DFT results

When Ba2Ca2GeS8Si (Pm) is calculated with GGA-PBEsol, the enthalpy of formation is -1.56 eV/atom.
When LaCo (R-3m) is calculated with HSE, the enthalpy of formation is 0.26 eV/atom.
We ran vdW-DF-cx on GaIrSr2 (R3m) and found that its enthalpy of formation is -0.42 eV/atom.
We ran HSE on Zn3CdSSe2Te (Cm) and found that its enthalpy of formation is -0.78 eV/atom.
When AsNaSe2 (R-3m) is calculated with PET-OMat-S (machine-learned potential), the enthalpy of formation is -0.51 eV/atom.
We ran rev-vdW-DF2 on Cd2La3Sn2 (Immm) (remark: doubtful: it includes the strain energy of another functional's geometry) and found that its enthalpy of formation is -0.59 eV/atom.
We ran r²SCAN+rVV10 on F6MgTa (Fm-3m) and found that its enthalpy of formation is -3.41 eV/atom.
We ran r²SCAN+D3(BJ)-ATM on Dion–Jacobson phase CsNb3O10Sr2 and found that its enthalpy of formation is -3.10 eV/atom.